{"compound": "subsurface interstitial Si under the Mo(111) surface", "system": "1.9 Si atoms/nm², most stable site 2.15 to 4.3 Å deep", "method": "r²SCAN+rVV10 on rescaled rev-vdW-DF2 geometries", "remark": "the same calculation in rev-vdW-DF2 missed its lab check on pure metals", "absorption energy (Si taken from solid Si, negative if exothermic) [eV]": 4.94, "energy relative to Si on the surface [eV]": 6.76}